Crystal, Symmetry, System, Theory, Remark, Result, lab value
LaTi2Rh2, "I4/mmm, no. 139", "(100) slab, 8.5 Å thick film", DFT-r2SCAN, -, mean distance to the nearest neighbour 2.537 Å; distance between the film's outermost nuclei 6.319 Å; shortest distance between two atoms 2.350 Å, -
UIrSi3, "I4mm, no. 107", "point defect Si_Ir^×, 25-site supercell", DFT-PBEsol, -, mean outward shift of the defect site's first shell of neighbours -0.042 Å; largest shift of a host atom 0.439 Å, -
ilmenite-type nickel(II) titanate, -, -, r²SCAN0, not the ground state, calculated widest gap near the Fermi level 5.543 eV; calculated gap between filled and empty levels 5.543 eV; largest spin moment on one atom 1.776 μB, "ordered moment 2.25 μB (ilmenite, for Ni)"
InAlO3, -, "(100) slab, around 10 Å in thickness, indices relative to the ordered structure's axes", MS-PBEl, -, electron affinity 4.58 eV, -
La2AuCu2, "P4/mbm, no. 127", "point defect Cu_i^×, 30-site supercell", DFT-PBEsol, -, density of states within about 0.4 eV of the Fermi level 0.736 states/eV per atom, -
rock-salt magnesium selenide, "Fm-3m, no. 225", -, DFT-PBEsol, -, median energy of the optical transitions 5.418 eV, -
Ag2AuVSe4, P-42m, -, DFT-PBEsol, doubtful, mean electron effective mass 3.70 m_e, -
CoPtCu2, "P4mm, no. 99", -, DFT-PBEsol, -, net magnetic moment 0.48 μB/atom, -